Simulation summary

## Ti2N2O in Cmc2_1
PBEsol results
compression modulus: 104 GPa

## VCu in P4/mmm
PBEsol results
compression modulus: 188 GPa